DFT results

We ran r2SCAN meta-GGA on tetragonal Mg5 Y4 (I4/mmm, No. 139) and found that its interstitial electron count per f.u. is 0.55. We ran r2SCAN meta-GGA on monoclinic O1 Si2 Sr6 (P2_1/c, No. 14) and found that its interstitial electron count per f.u. is 0.86.